First-principles data

Q: What does B3LYP-D4/C-PCM give for the third intermediate in the aqueous cleavage of the Si-Sb bond of SiF3-SbH2 (a cluster model of antimony-doped silicon) by OH⁻ (3 further explicit waters, etchant at 1 mol/L, associative path; at this point: with the bond broken and a new group on the center)?
A: The internuclear distance of the scissile Si–Sb bond to the leaving group is 4.323 Å, the new Si–O bond length is 1.558 Å and the angle subtended at the central atom by the added group and the leaving group is 82 deg.